r2SCAN run on TiCrRhZn in F-43m finished: 450 nm reflectance = 48 %, 550 nm reflectance = 49 %, 633 nm reflectance = 56 %, 650 nm reflectance = 57 %
r2SCAN run on Mg2CrIr5B2 in P4/mbm finished: average Bader volume of Mg = 5.1 Å3, average Bader volume of Cr = 9.2 Å3, average Bader volume of Ir = 19.5 Å3, average Bader volume of B = 6.3 Å3
r²SCAN shifted to the HSE06 gap run on PrYCu2O4 in P-3m1 finished: n(E ⊥ c) at 589 nm = 2.20, index of refraction for c-polarized light (589 nm) = 2.03
r2SCAN run on Ba3Ga3Si2 in Cmcm finished: average Bader volume of Ba = 29.6 Å3, average Bader volume of Ga = 27.4 Å3, average Bader volume of Si = 29.1 Å3
r²SCAN+rVV10 run on SnTeSe3 in P63mc finished: wavelength at the reflectance minimum = 510 nm, R at the reflectance dip = 54 %
r²SCAN+U run on CrAm2O4 in I4/mmm finished: magnetic moment = 0.00 μB per atom
r2SCAN run on SrNbO2N in I4cm finished: hull distance = 17 meV/atom, atomization energy per atom = 6.28 eV atom⁻¹, D_calc = 5.61 g/cm3
r2SCAN run on Cu3ZnGe in P-1 finished: ω_p = 5.52 eV, v_F,rms = 8.15 ×10⁵ m/s, ρ·λ = 14.0 ×10⁻¹⁶ Ω m², lowest plasma frequency ω_p = 4.67 eV, largest intraband plasma frequency = 6.15 eV, ρλ product along the best axis = 11.5 ×10⁻¹⁶ Ω m²
r²SCAN+rVV10 run on C15H12N6OPbS2 in P-1 finished: mean Bader effective charge Q_B of Pb = 1.41 e, mean Bader effective charge Q_B of C = 0.34 e, mean Bader effective charge Q_B of O = -1.23 e, mean Bader effective charge Q_B of N = -1.20 e, mean Bader effective charge Q_B of H = 0.13 e, mean Bader effective charge Q_B of S = 0.17 e
r²SCAN+rVV10 run on HfBi in Pmmn finished: unscreened Drude plasma energy = 4.65 eV, smallest eigenvalue of the unscreened plasma frequency tensor = 2.15 eV, lowest plasmon energy = 16.69 eV, solar absorptance α_s (opaque) = 50 %, daylight transmission at 10 nm thickness = 27 %, width of the hyperbolic region = 0.77 eV
r²SCAN+U run on K5PuO5 in C2/c finished: m(Pu) = 2.75 Bohr magnetons
r²SCAN+rVV10 run on RbLaSe4 in P4/nbm finished: in-plane (ab) hole effective mass = 0.41 m_0